Within PBE0-D3(BJ)//ωB97X-D3(BJ), the electron-attachment-induced dissociation of HSCH2CH2SH gas into the CH2SH⁻ anion and neutral CH2SH (parent molecule: 1,2-ethanedithiol) (remark: not checked against measurements) is found to have a thermodynamic threshold (T = 0 K) of 2.71 eV.
Within B2GP-PLYP-D3(BJ)//ωB97X-D3(BJ), the gas-phase dissociative electron attachment e⁻ + TaCl4(NMe2) → TaCl3(NMe2)⁻ + Cl (remark: not checked against measurements; a ground state's spin is unsure) is found to have a thermodynamic threshold (T = 0 K) of 2.90 eV.
Within B2GP-PLYP-D3(BJ)//ωB97X-D3(BJ), the loss of H⁻ from GeH2(NH2) on gas-phase electron attachment to leave neutral GeH(NH2) (remark: not checked against measurements) is found to have a thermodynamic threshold (T = 0 K) of 1.14 eV.
the gas-phase dissociative electron attachment e⁻ + n-C3F7 → C2F5 + CF2⁻ (parent molecule: heptafluoropropyl radical) was studied in r2SCAN-D4//ωB97X-D3(BJ) (remark: not checked against measurements), where its thermodynamic threshold (T = 0 K) equals 1.99 eV.
Within ωB97M-V//ωB97X-D3(BJ), the electron-impact fragmentation of Pt(C2H4)(CO)2 gas into the anion Pt(CO)2⁻ and the cation C2H4⁺ (remark: not checked against measurements) is found to have a thermodynamic threshold (T = 0 K) of 10.54 eV.
the gas-phase DEA channel CF3CH=CHF + e⁻ → CF3CCHF⁻ + H (parent molecule: (E)-1,3,3,3-tetrafluoropropene) was studied in ωB97M-V//ωB97X-D3(BJ) (remark: not checked against measurements), where its thermodynamic threshold (T = 0 K) equals 2.28 eV.
Within B2GP-PLYP-D3(BJ)//ωB97X-D3(BJ), the gas-phase dissociative electron attachment e⁻ + CaH2 → CaH⁻ + H (remark: not checked against measurements) is found to have a thermodynamic threshold (T = 0 K) of 1.63 eV.
the gas-phase dissociative ionization e⁻ + SnMe3Ph → SnMe2Ph + CH3⁺ + 2 e⁻ was studied in B2GP-PLYP-D3(BJ)//ωB97X-D3(BJ) (remark: not checked against measurements), where its thermodynamic threshold (T = 0 K) equals 12.68 eV.
Within PBE0-D3(BJ)//ωB97X-D3(BJ), the gas-phase dissociative ionization e⁻ + SiH3(dmp) → SiH2(dmp)⁺ + H + 2 e⁻ (dmp: 3-dimethylaminopropyl) (remark: not checked against measurements) is found to have a thermodynamic threshold (T = 0 K) of 7.89 eV.
Within r2SCAN-D4//ωB97X-D3(BJ), the gas-phase electron-impact dissociative ionization Mo(CO)4(NH3) + e⁻ → NH3⁺ + Mo(CO)4 + 2e⁻ (remark: not checked against measurements) is found to have a thermodynamic threshold (T = 0 K) of 11.22 eV.
Within B2GP-PLYP-D3(BJ)//ωB97X-D3(BJ), the gas-phase ion-pair formation e⁻ + InH(NMe2) → In(NMe2)⁺ + H⁻ + e⁻ (remark: not checked against measurements) is found to have a thermodynamic threshold (T = 0 K) of 7.29 eV.
the gas-phase dissociative ionization e⁻ + Si(iPr)Cl2 → Si(iPr)Cl⁺ + Cl + 2 e⁻ was studied in r2SCAN-D4//ωB97X-D3(BJ) (remark: not checked against measurements), where its thermodynamic threshold (T = 0 K) equals 11.61 eV.
Within PBE0-D3(BJ)//ωB97X-D3(BJ), the gas-phase ion-pair formation e⁻ + PGMEA → CH3OCH2CH(O)CH3⁻ + CH3CO⁺ + e⁻ (parent molecule: 1-methoxy-2-propyl acetate) (remark: not checked against measurements) is found to have a thermodynamic threshold (T = 0 K) of 9.36 eV.
the gas-phase ion-pair formation e⁻ + GaMe3(NH3) → GaMe2(NH3)⁺ + CH3⁻ + e⁻ was studied in B2GP-PLYP-D3(BJ)//ωB97X-D3(BJ) (remark: not checked against measurements), where its thermodynamic threshold (T = 0 K) equals 8.21 eV.
Within CCSD(T)//ωB97X-D3(BJ), the gas-phase dissociative ionization e⁻ + NHtBu → (CH3)2CNH⁺ + CH3 + 2 e⁻ (parent molecule: tert-butylaminyl radical) (remark: not checked against measurements) is found to have a thermodynamic threshold (T = 0 K) of 9.73 eV.
Within CCSD(T)//ωB97X-D3(BJ), the gas-phase dissociative ionization e⁻ + MoH2Cl → MoHCl⁺ (rearranged) + H + 2 e⁻ (remark: not checked against measurements) is found to have a thermodynamic threshold (T = 0 K) of 10.54 eV.